[r2SCAN with HSE06 band edges] orthorhombic perovskite InBiO3 [Pna21, #33], Sn-on-In substitution, in the growth regime where the defect forms most readily (remark: further charges may be stable): formation energy in the +1 charge state with the Fermi level at the valence band maximum = -1.92 eV
[r2SCAN+rVV10 with HSE06 band edges] α-La2S3, Mg-on-La substitution, growth environment most conducive to this defect, lattice site 4c (0.26, 0.25, 0.96): formation energy in the +1 charge state with the Fermi level at the valence band maximum = 1.03 eV, formation energy in the 0 charge state with the Fermi level at the valence band maximum = 1.64 eV, formation energy in the -1 charge state with the Fermi level at the valence band maximum = 2.40 eV